DFT results

formula & symmetry & system & theory & remark & change in volume [%] \\
\hline
hcp argon & P6$_3$/mmc, hexagonal & pressure: 4 GPa & HSE06+D3 & - & -35.81 \\
tetragonal dimanganese boride (Mn$_2$B) & I4/mcm, tetragonal & pressure: 8 GPa & DFT-r2SCAN & - & -2.188 \\
rhombohedral InGa$_3$N$_2$As$_2$ & R3m, rhombohedral & pressure: 4 GPa & DFT-r2SCAN & doubtful: the cell's symmetry or starting geometry may have kept it from a lower structure & -3.976 \\
tetragonal Fe$_5$GaIn$_2$ & P4/mmm, tetragonal & pressure: 15 GPa & DFT-r2SCAN & - & -9.576 \\
trigonal Pb$_7$SiC$_4$ & P3m1, trigonal & pressure: 2 GPa & r2SCAN+rVV10 & - & -4.157 \\
tetragonal Sr$_2$HfTiSe$_6$ & P4mm, tetragonal & pressure: 1 GPa & DFT-r2SCAN & - & -1.987 \\
tetragonal Ta$_{16}$Cu$_2$Au$_2$AlGa$_3$ & I422, tetragonal & pressure: 4.5 GPa & DFT-r2SCAN & - & -2.038 \\
Cu7S5SeTe & R3m & at 3 GPa & DFT-r2SCAN & - & -3.381 \\
BaLaMn2S5 & P4/mmm & at 2 GPa & DFT-PBEsol & - & -3.904 \\
Sn8Si7C & R3m & at 1 GPa & DFT-r2SCAN & - & -1.474 \\
tetragonal C$_2$ZnN$_2$ & I$\bar{4}$2d, tetragonal & pressure: 8 GPa & HSE06+D3 & - & -36.44 \\
tetragonal PtFe$_6$Ni$_7$ & P4/mmm, tetragonal & pressure: 6 GPa & DFT-r2SCAN & - & -2.743 \\
tetragonal MnPtCu$_2$ & P4/mmm, tetragonal & pressure: 5 GPa & DFT-PBEsol & - & -2.555 \\
rhombohedral CaYB$_2$S$_6$ & R$\bar{3}$, rhombohedral & pressure: 2 GPa & DFT-r2SCAN & - & -3.815 \\
trigonal TiReS$_4$ & P$\bar{3}$m1, trigonal & pressure: 4 GPa & rev-vdW-DF2 & - & -7.626 \\
tetragonal Ru$_2$PtAl$_3$ & P4/mmm, tetragonal & pressure: 10 GPa & DFT-r2SCAN & - & -4.096 \\
Cu3AsS4 & I-42m & at 3 GPa & DFT-r2SCAN & - & -3.290 \\
tetragonal Ca$_3$HfTiO$_7$ & I4mm, tetragonal & pressure: 16 GPa & DFT-r2SCAN & - & -8.190 \\
CuSnSb2 & I-42d & at 4.5 GPa & DFT-r2SCAN & - & -6.829 \\
Hg2SnS2Te & I4/mmm & at 4.5 GPa & DFT-r2SCAN & - & -7.018 \\
tetragonal Hg$_3$SeTe$_2$ & I$\bar{4}$m2, tetragonal & pressure: 4 GPa & DFT-PBEsol & - & -7.089 \\
hexagonal Ba$_2$AuCuAs$_2$ & P$\bar{6}$m2, hexagonal & pressure: 8 GPa & DFT-r2SCAN & - & -10.58 \\
NiAs-type barium oxide & P6$_3$/mmc, hexagonal & pressure: 4 GPa & DFT-HSE06 & - & -4.766 \\
tetragonal HfZrTi$_2$Pd$_4$Cu$_4$Ga$_4$ & I$\bar{4}$2m, tetragonal & pressure: 7.5 GPa & DFT-r2SCAN & - & -4.200 \\